DFT results

DFT (r2SCAN) predicts that monoclinic Mg3WO6 (P2_1/c, No. 14) has a V/N of 10.2 Å^3/atom.
MACE-MPA-0+D3(BJ) (machine-learned potential) predicts that a neutral Cd vacancy in MgCdZnO3 (P3m1) (24-atom cell, from the pure elements) has a ΔEf of 3.04 eV.
DFT (LDA) predicts that a sheet of α-SnO (P4/nmm) (2 layers) has an ionization potential of 4.77 eV. In experiments on SnO (P4/nmm), the ionisation energy is 4.65 eV (film, p-type, measured in air, photoelectron spectroscopy in air).
EAM (force field) gives a rhombohedral AuCu3(11-20) slab (R-3m, No. 166) (8.1 Å film) an E_surf of 1.55 J m⁻².
DFT (PBE) predicts that monoclinic MgSnO3 (C2/m, No. 12) has an E_f of -2.03 eV/atom.
DFT (PBEsol) gives NiZnSn2 (P-3m1) a DOS within ~0.2 eV of EF of 0.384 states/eV per atom and an average Fermi velocity of 8.910 10⁵ m/s.
DFT (LDA) gives a neutral Zn vacancy (site 1 of 3) in trigonal MgCd2Zn3O6 (P3m1, No. 156) (36-atom cell) an average displacement of first-nearest-neighbor atoms away from the defect site of 0.303 Å and a largest host-atom relaxation distance of 0.365 Å.
WC gives orthorhombic Ta2NbGe6 (C222, No. 21) (remark: doubtful: it includes the strain energy of another functional's geometry) an E_mix (ref. TaGe2 and NbGe2, both P6222) of -1.356 meV/atom.
PET-MAD-S 1.6 (machine-learned potential) predicts that a neutral vanadium vacancy in rhombohedral TiVC2 (R-3m, No. 166) (28-atom cell, from the pure elements) has a ΔEf of 6.23 eV.
hybrid DFT (HSE06) gives trigonal ordered W0.5Mo0.5Se1.5Te0.5 (P3m1, No. 156) a computed largest spacing between adjacent energy levels near the Fermi level of 1.180 eV and a computed E_LUMO − E_HOMO of 1.180 eV.
DFT (PBEsol) predicts that a trigonal InGaNSb(11-20) slab (P3m1, No. 156) (7.8 Å film) has an ionization potential of 4.56 eV.
DFT (PBE) predicts that a substitutional S impurity at the Cl site in a sheet of ZrNCl (1 in 8) (remark: doubtful: the moment doesn't fit the electron count, so bands are partly filled on this k-mesh) has a M_tot per cell of 0.778 μB and a maximum local spin moment of 0.364 μB.